- B<sub>5</sub>P<sub>2</sub>AsSb<sub>2</sub> in C2, (100) slab, 11.5 Å film: HSE06 theoretical minimum direct band gap 0.846 eV